compound, symmetry, system, theory, remark, ΔE_sub [eV]
Heusler LiAg2In, Fm-3m, "Lu substituting for Ag, 1 in 16", r2SCAN+D3(BJ), doubtful: it includes the strain energy of another functional's geometry, 0.49
AsPSnZn, Pmm2, "cadmium dopant on a zinc site, 1 in 8", PBE+D3(BJ), doubtful: it includes the strain energy of another functional's geometry, 0.29
SnSi2Ge3, P2, "Bi substituting for Si (site 1 of 3), 1 in 8", PBEsol, doubtful, 0.90
ordered Hf0.5Zr0.5SSe, Pm, "antimony dopant on a selenium site (next to 2 Hf and 1 Zr), 1 in 8", PET-OMAD-S+D3(BJ) (machine-learned potential), -, 2.43
SnGeS3Se, C2/m, "Cl substituting for S (next to 1 Ge and 2 Sn), 1 in 12", MACE-MPA-0 (machine-learned potential), -, -1.00
Cd3SeS2, Imm2, "Br substituting for S, 1 in 10", MACE-MPA-0+D3(BJ) (machine-learned potential), -, 0.06
ordered W0.25Mo0.75STe, P3m1, "chlorine dopant on a sulfur site (site 3 of 4), 1 in 16", MACE-MPA-0 (machine-learned potential), doubtful: it includes the strain energy of another functional's geometry, 0.32
Na2CaOF2, P4/mmm, "Li substituting for Na, 1 in 8", PET-OMAD-S (machine-learned potential), -, -0.40